Calculated properties

compound  space group  functional  remark  result
Fm-3m Au(111) on Imma MgB7(011), fit 3  -  r²SCAN+rVV10  this method failed a lab check: work of separation  separation work 2.54 J/m²
Nb(110)/Zr-terminated CaZrO3(010) stack  -  r²SCAN+rVV10  this method failed a lab check: a work of adhesion's change between two substrates  ideal work of separation (W_sep) 2.01 J/m²; work of adhesion Wad (at most 2γ_metal) 2.01 J/m²; contact angle (CA) 101 deg
CdS0.25Te0.75/Cd0.875Mg0.125Te on CdTe(001)  -  HSE06 + spin-orbit coupling  -  conduction band offset of Cd0.875Mg0.125Te with respect to CdS0.25Te0.75 0.368 eV; valence band offset of CdS0.25Te0.75 with respect to Cd0.875Mg0.125Te 0.0227 eV; calculated Eg(CdS0.25Te0.75) 1.06 eV; calculated Eg(Cd0.875Mg0.125Te) 1.45 eV
Pbcn W2C(010) on a F-43m BN(110) substrate  -  r²SCAN+rVV10  this method failed a lab check: work of separation  separation work 2.60 J/m²
I4/mmm TiH2(101) on a F-43m BAs(110) substrate  -  r²SCAN+rVV10 with HSE06 band edges  this method failed a lab check: a barrier's change between two metals on one substrate  φBn 1.20 eV; φBp 0.557 eV
P-3m1 Co2AlSi2(0001) on a Fm-3m InTe(111) substrate  -  r²SCAN+rVV10  -  separation work 1.15 J/m²; shortest interatomic distance across the interface 2.61 Å; Φ(Co2AlSi2) − Φ(InTe) 0.869 eV
R-3m YOF(0001) deposited on P63mc ZnO(0001)A  -  r²SCAN+rVV10 with HSE06 band edges  -  valence band offset of YOF with respect to ZnO -0.0968 eV; conduction band offset of YOF with respect to ZnO 4.04 eV
Cu(111) on SnO(001) (litharge structure)  -  r²SCAN+rVV10  -  interfacial distance 2.29 Å
Pm-3m CuAu3(111) on a Pcca BiGaO3(010) substrate  -  r²SCAN+rVV10  -  shortest interatomic distance across the interface 3.21 Å; interface dipole potential 1.10 eV
HfTaSe4  P3m1, no. 156  r²SCAN+rVV10  -  shear modulus of elasticity 22 GPa; Young's modulus 56 GPa
vertical MoS2/ZrNBr heterostructure of monolayers  -  HSE06 with r²SCAN's spin-orbit shift  -  calculated Eg(ZrNBr) 2.58 eV; calculated Eg(MoS2) 2.07 eV
CdxMg1−xS (x = 0.4375)/GaAs interface (substrate: Ge(110))  -  HSE06 + spin-orbit coupling  -  valence band offset of Cd0.4375Mg0.5625S with respect to GaAs -1.96 eV; calculated Eg(Cd0.4375Mg0.5625S) 3.26 eV; calculated Eg(GaAs) 1.31 eV